Simulation summary

1. InAl7N8 [Cm], interstitial Ru, an ordered alloy: hybrid DFT (HSE06) (remark: this charge state isn't settled) Ru–N nearest-neighbour bond length for charge +3 2.05 angstrom, Ru–N nearest-neighbour bond length for charge +2 2.16 angstrom, Ru–N nearest-neighbour bond length for charge +1 2.22 angstrom, Ru–N nearest-neighbour bond length for charge -1 2.02 angstrom, Ru–N nearest-neighbour bond length for charge -2 2.08 angstrom